Simulation summary

Crystal; Symmetry; Method; Result
strontium lanthanum molybdenum oxide (SrLaMo₂O₈); I4̄; r2SCAN+U; "root-mean-square displacement of oxygen along the c axis at 298 K 0.105 Å; u_rms,⊥c(O, 298 K) 0.104 Å"
CH3NH3F; R3m; r2SCAN+rVV10; "root-mean-square displacement of fluorine along the c axis at 298 K 0.211 Å; u_rms,⊥c(F, 298 K) 0.165 Å"
AgInSe₄Si; I4̄; r2SCAN+rVV10; "root-mean-square displacement of selenium along the c axis at 298 K 0.138 Å; u_rms,⊥c(Se, 298 K) 0.124 Å"
CsAuS3; C2/c; r2SCAN+rVV10; "square root of the a-axis mean-square displacement of S at 298 K 0.156 Å; rms displacement u_rms of S along [010] at T = 298 K 0.183 Å; root-mean-square displacement of sulfur along the c axis at 298 K 0.163 Å"
barium iron rhodium oxide (Ba₃Fe₂RhO₉); P6₃mc; r2SCAN+U; "root-mean-square displacement of oxygen along the c axis at 298 K 0.089 Å; u_rms,⊥c(O, 298 K) 0.088 Å"
ordered ScSe₀.₂S₀.₈; R3̄m; r2SCAN; "root-mean-square displacement of scandium along the c axis at 298 K 0.091 Å; u_rms,⊥c(Sc, 298 K) 0.093 Å; root-mean-square displacement of selenium along the c axis at 298 K 0.076 Å; u_rms,⊥c(Se, 298 K) 0.078 Å; root-mean-square displacement of sulfur along the c axis at 298 K 0.077 Å; u_rms,⊥c(S, 298 K) 0.076 Å"
Ba₃Fe₂O₅Te; P4/mmm; r2SCAN; "root-mean-square displacement of barium along the c axis at 298 K 0.086 Å; u_rms,⊥c(Ba, 298 K) 0.081 Å; root-mean-square displacement of iron along the c axis at 298 K 0.069 Å; u_rms,⊥c(Fe, 298 K) 0.078 Å; root-mean-square displacement of oxygen along the c axis at 298 K 0.094 Å; u_rms,⊥c(O, 298 K) 0.089 Å"
Er2SiO4Se; Pbcm; r2SCAN; "square root of the a-axis mean-square displacement of Er at 298 K 0.069 Å; rms displacement u_rms of Er along [010] at T = 298 K 0.067 Å; root-mean-square displacement of erbium along the c axis at 298 K 0.080 Å; square root of the a-axis mean-square displacement of Si at 298 K 0.056 Å; rms displacement u_rms of Si along [010] at T = 298 K 0.060 Å; root-mean-square displacement of silicon along the c axis at 298 K 0.060 Å"